DFT results

* (31-40)-oriented 180° domain wall in GaN with the wurtzite structure, kinked IDB*, kink spacing 3½ cells, migrating by kink motion, -4% biaxial strain perpendicular to the polar axis: r2SCAN+rVV10 mean Ga bond length inside a domain 1.906 angstrom, mean Ga bond length at the domain wall 1.896 angstrom, mean bond length about Ga atoms at the energy maximum along the wall-migration path 1.894 angstrom